Ti2PdN in R-3m
functional: MACE-MPA-0 (machine-learned potential)
formation energy: -1.2 eV/atom